Calculations on Ga2SeS in Pmn2_1, no. 31 (at 2 GPa) with PBE yield a lattice constant a of 3.759 Å, a lattice constant b of 4.717 Å, a lattice constant c of 9.847 Å, a density of 4.764 g/cm³, a mean distance to the nearest neighbour of 2.384 Å and a mean distance from the Ga site to its 4 nearest neighbours of 2.441 Å.

Calculations on Ti2Pt2GeSi in P-4m2 (+1.5% biaxial strain in the (001) plane, other dimensions held) with PBEsol (remark: doubtful) yield a static dielectric constant of 24.4.

Calculations on K5PH2 in P4/mmm, no. 123 with PBE+D3(BJ) (remark: without LO-TO splitting) yield a highest zone-center phonon frequency of 703 cm⁻¹.

With LDA, we obtain for GeGa2Te4 in R-3m, no. 166 (at 1.5 GPa) a density of states within about 0.2 eV of the Fermi level of 0.504 states/eV per atom.

Calculations on RuCoNi2Si8 in P4/mmm, no. 123 with BLYP (remark: doubtful: it includes the strain energy of another functional's geometry) yield a formation energy of -0.15 eV per atom.

Calculations on SrCuHfO4 in I4mm, no. 107 with MACE-MPA-0 (machine-learned potential) yield a formation energy of -2.52 eV per atom.

With HSE06@PBE, we obtain for Sn3SiO8 in R-3, no. 148 (+2.4% biaxial strain in the (0001) plane) a computed band gap of 2.53 eV.

Calculations on Sr2CoMnO5 in P4/mmm, no. 123 (+2.4% uniaxial strain along [001]) with revPBE yield a net magnetic moment of 0.67 μB per atom.